## TiSnS4, sheet, +3% biaxial strain in its plane
PBE results
ionization energy: 6.61 eV

## WMoTe4, ultrathin sheet, ε_biax = +2.4% in plane
PBE results
ionization energy: 4.90 eV

## bismuth(III) telluride, ultrathin sheet, ε_biax = +2% in plane
PBE results
ionization energy: 5.54 eV

## SnGeBi4Te8, ultrathin sheet
RPBE results
remark: doubtful
ionization energy: 5.10 eV

## PbBi2Te4, sheet
PBE results
ionization energy: 5.45 eV

## Hf2ZrTi2S10, ultrathin sheet, uniaxial strain εyy = +1%, y in-plane and ⊥ shortest lattice vector
PBEsol results
ionization energy: 6.08 eV

## indium(II) telluride, ultrathin sheet, ε_biax = -1% in plane
PBE0@PBE results
ionization energy: 6.16 eV

## HfZrS4, ultrathin sheet, ε_biax = +2% in plane
LDA results
ionization energy: 6.66 eV